{"formula": "Hf6AlP2", "sg": "No. 130", "xc": "r2SCAN+rVV10", "volume per atom [A^3/atom]": 18.2}
{"formula": "Fe2SiO3Se", "sg": "No. 2", "xc": "r2SCAN+rVV10", "volume per atom [A^3/atom]": 14.7}
{"formula": "InSn3Sb", "sg": "No. 74", "xc": "r2SCAN+rVV10", "volume per atom [A^3/atom]": 27.2}
{"formula": "Ca3CTe", "sg": "No. 139", "xc": "r²SCAN", "volume per atom [A^3/atom]": 28.9}
{"formula": "CrRuO5", "sg": "No. 4", "xc": "r2SCAN+rVV10", "volume per atom [A^3/atom]": 10.5}
{"formula": "SrSn2Sb2As4", "sg": "No. 156", "xc": "r²SCAN", "volume per atom [A^3/atom]": 27.1}
{"formula": "Ge3As4", "sg": "No. 129", "xc": "r2SCAN+rVV10", "volume per atom [A^3/atom]": 19.8}
{"formula": "SrGePN3", "sg": "No. 19", "xc": "r²SCAN", "volume per atom [A^3/atom]": 13.5}
{"formula": "Zr3Be3Si2B", "sg": "No. 43", "xc": "r²SCAN", "volume per atom [A^3/atom]": 13.6}
{"formula": "RuNb2O5", "sg": "C2/m", "xc": "r²SCAN", "volume per atom [A^3/atom]": 14.0}
{"formula": "Cr2Sn2S5", "sg": "No. 164", "xc": "r2SCAN+rVV10", "volume per atom [A^3/atom]": 19.7}
{"formula": "MoNSeO7", "sg": "P-1", "xc": "r2SCAN+rVV10", "volume per atom [A^3/atom]": 14.1}
{"formula": "KDy2AlO5", "sg": "I4/mcm", "xc": "r²SCAN", "volume per atom [A^3/atom]": 12.7}
{"formula": "Zn4O2NF", "sg": "No. 11", "xc": "r²SCAN", "volume per atom [A^3/atom]": 13.2}
{"formula": "RuReO4", "sg": "No. 113", "xc": "r²SCAN", "volume per atom [A^3/atom]": 10.7}
{"formula": "Ca3RuCu2", "sg": "No. 11", "xc": "r²SCAN", "volume per atom [A^3/atom]": 23.8}
{"formula": "Ag2ZnSnS3", "sg": "No. 129", "xc": "r2SCAN+rVV10", "volume per atom [A^3/atom]": 21.3}
{"formula": "TiMn3Co8Si4", "sg": "No. 221", "xc": "r²SCAN", "volume per atom [A^3/atom]": 11.1}
{"formula": "CaFe3Sn4", "sg": "Fmmm", "xc": "r²SCAN", "volume per atom [A^3/atom]": 19.9}
{"formula": "Pt2Au2ZrO5", "sg": "P21/m", "xc": "r²SCAN", "volume per atom [A^3/atom]": 13.7}
{"formula": "MnCoAl", "sg": "No. 74", "xc": "r²SCAN", "volume per atom [A^3/atom]": 13.4}
{"formula": "Mn2Ti3N5", "sg": "No. 129", "xc": "r²SCAN", "volume per atom [A^3/atom]": 9.8}
{"formula": "BaPbCr2O5", "sg": "P-1", "xc": "r2SCAN+U", "volume per atom [A^3/atom]": 15.1}
{"formula": "Ni2Pd7Te", "sg": "No. 147", "xc": "PBEsol", "volume per atom [A^3/atom]": 14.4}
{"formula": "Cu3O4", "sg": "P21/c", "xc": "r2SCAN+U", "volume per atom [A^3/atom]": 10.1}
{"formula": "ThAu2P2", "sg": "No. 12", "xc": "r²SCAN", "volume per atom [A^3/atom]": 20.7}
{"formula": "Mo11P", "sg": "P-3m1", "xc": "r²SCAN", "volume per atom [A^3/atom]": 15.2}
{"formula": "Cd4BeO5", "sg": "Pca21", "xc": "r²SCAN", "volume per atom [A^3/atom]": 11.9}
{"formula": "SrZr2O5", "sg": "Cmmm", "xc": "r²SCAN", "volume per atom [A^3/atom]": 14.1}
{"formula": "(NO2)Zr4(NO3)(PO4)(SO4)F11", "sg": "No. 1", "xc": "HSEsol", "volume per atom [A^3/atom]": 20.2}
{"formula": "NiSb3O6", "sg": "No. 1", "xc": "r2SCAN+U+rVV10", "volume per atom [A^3/atom]": 14.4}
{"formula": "Ba2Mn2O5", "sg": "No. 5", "xc": "r²SCAN", "volume per atom [A^3/atom]": 14.3}